InGaTe2 (Pnma) | HSE06 | calculated bandgap 1.1 eV
Hf2N3Na (Fddd), neutral vacant N site | r²SCAN | vacancy-induced change in total magnetic moment 0.00 μ_B
As4BeSi3Ta4 (P-42m) | r²SCAN | r2SCAN full-QHA average linear CTE at room temperature 7.5 ppm/K | r²SCAN fraction of the positive part of CTE(300 K) compensated by modes with γi < 0 0.00 % | r²SCAN coefficient of thermal expansion along the direction of lowest expansion at room temperature 6.7 ppm/K | maximum directional CTE α_max (r2SCAN, 300 K) 7.6 ppm/K
Ni2O8PtRh (P2/m) | r²SCAN | calculated bandgap 0.0 eV